Formula  Space group  System  Functional  Remark  Result
Al1 Cu1 Se1 Te1  I2_12_12_1  selenium-site bismuth, substituted fraction x = 1/8  DFT-LDA  -  theoretical widest band gap in the vicinity of the Fermi level 0.518 eV; theoretical energy of the lowest unoccupied state relative to the highest occupied state 0.000 eV
Mg3Au2Ag2  R-3m  (11-20) surface, 9.2 Å film  r2SCAN meta-GGA  -  workfunction 4.15 eV
tantalum vanadium iron phosphide (TaVFe2P2)  Pmn2_1  -  PET-OMat-S (machine-learned potential)  -  arithmetic mean of the Voigt and Reuss shear moduli 133.9 GPa; Young's modulus (Voigt–Reuss–Hill average) 339.5 GPa; highest zone-center phonon frequency of the computed cell 431.7 cm⁻¹; enthalpy of mixing ΔH_mix from the Pnma end members VFeP and TaFeP 8.772 meV atom⁻¹; Poisson's ratio (Hill) 0.268; longitudinal sound velocity v_l (polycrystalline) 6.749 km s⁻¹
MgRuGa intermetallic  -  (110) surface slab, roughly 14 angstroms thick  optB88-vdW  -  theoretical energy band gap 0.00 eV
wolframite-type NiMoO4  -  molybdenum-site bismuth, substituted fraction x = 1/8  r2SCAN+rVV10  not the ground state  ΔE_sub 6.12 eV
potassium tungsten sulfide (K3WS4)  I-43m  -  r2SCAN-L  -  density of electronic states g(E) within roughly 0.4 eV on either side of the Fermi level 0.564 states/eV per atom
As4 B5 Sb1  R3m  (11-20) facet, 3.4 Å thick  DFT (PBEsol)  -  conduction band minimum below the vacuum level 4.23 eV
potassium niobium tin oxide (K2NbSnO6)  Fm-3m  -  HSEsol  -  density of electronic states g(E) within roughly 0.4 eV on either side of the Fermi level 0.399 states/eV per atom
MgZn6Se5Te2  R3m  Fe substituting for Zn (site 2 of 6), 1 in 18  DFT (PBEsol)  -  ΔE_sub 1.60 eV
ruthenium bismuth oxide (RuBiO4)  P2_1/c  -  DFT-LDA  -  theoretical energy band gap 0.00 eV
As1 Ga4 In4 N7  Pm  gallium-site cadmium (site 2 of 4), Cd doping level: 12.5%  r2SCAN meta-GGA  -  density of electronic states g(E) within roughly 0.4 eV on either side of the Fermi level 0.036 states/eV per atom
lead cadmium selenide (Pb2CdSe3)  P-3m1  (10-10) facet, 14.6 Å thick  HSE12  -  theoretical E_g^dir 1.685 eV